Crystal & Symmetry & System & Theory & Remark & Result \\
\hline
L12 Fe3Ge & - & substitutional Zn on the Ge site, 12.5% Zn & r²SCAN & - & unit-cell parameter a 3.655 Å; average distance from the dopant site to its 12 nearest neighbors 2.579 Å; change in average atomic volume -0.916 % \\
tetragonal FePd3Ni4 & I4/mmm & - & r²SCAN & - & density of states within about 0.4 eV of the Fermi energy 0.780 states/eV per atom; spin polarization near the Fermi level -62.49 %; largest local magnetic moment (spin contribution) 3.327 μB \\
orthorhombic Nb5Ge (010) surface & Cmmm & 6.8 Å film & SevenNet-l3i5 (machine-learned potential) & - & γ_surf 2.2 J m-2 \\
triclinic In6As5Sb & P-1 & neutral In vacancy defect (next to 6 As), 24-atom cell, from the pure elements & GGA-PBEsol & - & formation enthalpy 1.8 eV \\
HgTeSe2 & - & substitutional Sb on the Se site in a sheet, 1 in 24 & HSE12 & doubtful & VBM depth below vacuum 6.1 eV \\
LaRuZn & - & (10-10) thin film, about 12 Å thick (on the ordered crystal's own axes), with Nd for the outermost La & GGA-PBEsol & - & work function 3.1 eV \\
rhombohedral Ta2V3Ni & R-3m & neutral Ta vacancy defect, 24-atom cell, from the pure elements & r2SCAN-L & doubtful: it includes the strain energy of another functional's geometry & formation enthalpy 4.2 eV \\
monoclinic Tc2P3 & C2/m & neutral C interstitial, 30-atom cell, P-rich & GGA-PBEsol & - & formation enthalpy 3.5 eV \\